Computed values

HSE06 predicts that CaY2O4 [Fd-3m] has an a-axis lattice constant of 9.588 angstrom, a theoretical density of 4.249 g/cc and an average nearest-neighbour interatomic distance of 2.280 angstrom. PET-OMAD-S (machine-learned potential) gives orthorhombic strontium molybdate(IV) (+0.8% (001) biaxial strain) an atomic volume of 12 Å³/atom. PBEsol predicts that Rb2CaSnTe4 [I-42m] has a wavenumber of the lowest-lying optical phonon at the Brillouin zone centre (negative if imaginary) of 44.73 cm^-1. PET-OMat-S+D3(BJ) (machine-learned potential) gives rhombohedral BiScCl6 [No. 148] an elastic modulus C44 of 22.58 GPa, a νH of 0.250, a speed of sound (longitudinal, polycrystalline) of 3.622 km s⁻¹, a transverse sound velocity vt of the polycrystalline aggregate of 2.090 km s⁻¹ and a Debye temperature ΘD from the average sound velocity of 233.4 K. PBEsol gives rhombohedral InGaAl3P5 [No. 160] (+1.2% (0001) biaxial strain) an orientationally averaged effective hole mass (harmonic average) of 0.317 m₀, an E_strained − E_unstrained of 3.207 meV atom⁻¹ and an avg. in-plane stress (+ = tension) of 2.022 GPa. SCAN+rVV10 predicts that trigonal NiAgPd2Au2 [No. 156] (lattice fixed to that of NiAgPd2In2) has a net magnetic moment μ of 0.1 μ_B/atom. PBEsol gives cubic Ni3AgIn4 [No. 229] (remark: doubtful) an average DOS within approximately ±0.4 eV of the Fermi level of 0.437 states/eV per atom. SevenNet-0 (machine-learned potential) predicts that monoclinic NiAgCu2 [No. 10] (+2% (100) biaxial strain) has an atomic volume of 13 Å³/atom. WC predicts that orthorhombic Hf3NbO8 [No. 65] has an atomic volume of 11 Å³/atom. HSE06 gives monoclinic ZnAl2SnN4 [No. 8] an atomic volume of 12 Å³/atom. PBEsol gives rhombohedral aluminum carbide [No. 166] a Hill shear modulus of 114.2 GPa, a VRH-averaged elastic modulus E of 278.6 GPa, an elastic modulus C11 of 330.5 GPa, an elastic modulus C12 of 120.6 GPa and an elastic modulus C13 of 54.51 GPa. r2SCAN gives orthorhombic CaAg2GeO4 [No. 23] a 589 nm reflectivity of 14.80 %, a RI at 589 nm of 2.246, an optical extinction coefficient at a wavelength of 589 nm of 0.085, a RI at 193 nm of 1.667 and an optical extinction coefficient at a wavelength of 193 nm of 0.779. HSE06 gives rock-salt ScSe [Fm-3m] (-4.5% biaxial strain in the (111) plane) a calculated band gap of 0.0 eV. r2SCAN+D3(BJ) predicts that monoclinic As4Te3S3 [No. 8] (+2.4% (001) biaxial strain) has an atomic volume of 26 Å³/atom. rSCAN predicts that orthorhombic ZrNbVN3 [No. 44] (-2.4% (001) biaxial strain) has an average DOS within approximately ±0.2 eV of the Fermi level of 0.396 states/eV per atom, a spin polarisation of the electronic states near the Fermi level of 19.33 % and a maximum local spin moment of 1.637 Bohr magnetons. PBEsol+SOC predicts that orthorhombic HfMnCoPt [No. 47] (-1% (001) biaxial strain) has a net magnetic moment μ of 0.9 μ_B/atom.